DFT results

Formula	System	Method	Remark	Result
formation of [Ge(C<sub>4</sub>H<sub>3</sub>O<sub>6</sub>)(OH)<sub>3</sub>]²⁻ and 3 H<sub>2</sub>O from [Ge(OH)<sub>6</sub>]²⁻ and C<sub>4</sub>H<sub>6</sub>O<sub>6</sub> in aqueous solution	ligand, in any protonation state: L-tartrate	PBE0-D3(BJ)/SMD//B3LYP-D4 with no outer waters	not checked against measurements, and ωB97M-V/SMD's mean absolute error on binding constants is 8.1 log units	log10(K<sub>eq</sub>) at T = 25 °C 30.1
the aqueous equilibrium [B(OH)3] + C4H6O6 ⇌ [B(C4H4O6)(OH)] + 2 H2O	ligand, in any protonation state: L-tartrate	r2SCAN-D4/SMD//B3LYP-D4 with 12 explicit outer waters	not checked against measurements, and ωB97M-V/SMD's mean absolute error on binding constants is 1.8 log units	log10(K<sub>eq</sub>) at T = 25 °C -2.2
ligand exchange between [Sb(OH)<sub>4</sub>]⁻ and C<sub>2</sub>H<sub>5</sub>NO<sub>2</sub> yielding [Sb(C<sub>2</sub>H<sub>4</sub>NO<sub>2</sub>)(OH)<sub>3</sub>]⁻ and H<sub>2</sub>O in aqueous solution	ligand, in any protonation state: glycinate	r2SCAN-D4/SMD//B3LYP-D4 with no outer waters	not checked against measurements, and ωB97M-V/SMD's mean absolute error on binding constants is 8.1 log units	log10(K<sub>eq</sub>) at T = 25 °C 3.7
solution-phase equilibrium C<sub>6</sub>H<sub>6</sub>O<sub>2</sub> + [Hf(OH)<sub>2</sub>(H<sub>2</sub>O)<sub>6</sub>]²⁺ ⇌ [Hf(C<sub>6</sub>H<sub>5</sub>O<sub>2</sub>)(OH)(H<sub>2</sub>O)<sub>5</sub>]²⁺ + 2 H<sub>2</sub>O (solvent: water)	ligand, in any protonation state: catecholate	r2SCAN-D4/SMD//B3LYP-D4 with no outer waters	not checked against measurements, and ωB97M-V/SMD's mean absolute error on binding constants is 8.1 log units	log10(K<sub>eq</sub>) at T = 25 °C 2.4
aqueous equilibrium [HfCl(OH)(H2O)6]²⁺ + Cl⁻ + H⁺ ⇌ [HfCl2(H2O)5]²⁺ + 2 H2O	-	r2SCAN-D4/SMD//B3LYP-D4 with 12 explicit outer waters	not checked against measurements, and ωB97M-V/SMD's mean absolute error on binding constants is 1.8 log units	log10(K<sub>eq</sub>) at T = 25 °C -1.7
1:1 complex formation in water (SbF(OH)<sub>2</sub>(H<sub>2</sub>O) + HF ⇄ SbF<sub>2</sub>(OH)(H<sub>2</sub>O)<sub>2</sub>)	-	LC-ωPBE-D3(BJ)/SMD//B3LYP-D4 with no outer waters	not checked against measurements, and ωB97M-V/SMD's mean absolute error on binding constants is 8.1 log units	log10(K<sub>eq</sub>) at T = 25 °C 4.0
solution-phase equilibrium H<sub>3</sub>PO<sub>4</sub> + [Hf(OH)<sub>2</sub>(H<sub>2</sub>O)<sub>6</sub>]²⁺ ⇌ [Hf(HPO<sub>4</sub>)(H<sub>2</sub>O)<sub>6</sub>]²⁺ + 2 H<sub>2</sub>O (solvent: water)	ligand, in any protonation state: phosphate	ωB97M-V/SMD//B3LYP-D4 with 12 explicit outer waters	not checked against measurements, and ωB97M-V/SMD's mean absolute error on binding constants is 1.8 log units	log10(K<sub>eq</sub>) at T = 25 °C 7.4; standard Gibbs free energy of reaction at 25 °C -42.3 kJ mol⁻¹
solution-phase equilibrium C<sub>2</sub>H<sub>4</sub>O<sub>2</sub> + [Hf(OH)<sub>2</sub>(H<sub>2</sub>O)<sub>6</sub>]²⁺ ⇌ [Hf(C<sub>2</sub>H<sub>3</sub>O<sub>2</sub>)(OH)(H<sub>2</sub>O)<sub>4</sub>]²⁺ + 3 H<sub>2</sub>O (solvent: water)	ligand, in any protonation state: acetate	PBE0-D3(BJ)/SMD//B3LYP-D4 with 12 explicit outer waters	not checked against measurements, and ωB97M-V/SMD's mean absolute error on binding constants is 1.8 log units	log10(K<sub>eq</sub>) at T = 25 °C 6.3